First-principles data

* Mn3C2 [R-3c], (0001)-oriented surface, film thickness 8.8 Å: r2SCAN near-Fermi-level density of states (DOS, window half-width ≈ 0.2 eV) 0.378 states/eV per atom, spin polarisation in the vicinity of the Fermi level -75.72 %, highest spin moment of any atom 2.857 μ_B
* GaIn2Se2S [P3m1], neutral antisite S on the Ga sublattice (site 1 of 2), 36 atoms/cell: rVV10 (remark: doubtful: the moment doesn't fit the electron count, so bands are partly filled on this k-mesh) computed highest occupied to lowest unoccupied eigenvalue gap 0.000 eV
* PtSn2S6 [C2/m], sheet, 2-layer slab: rev-vdW-DF2 cleavage energy 0.39 J/m²
* Au3GaY4 [Cm]: PBEsol density ρ 9.172 g/cc, average nearest-neighbor distance 2.915 angstrom, a 7.442 angstrom, b lattice parameter 9.080 angstrom, lattice parameter c 5.883 angstrom, β (conventional cell) 112.2 degrees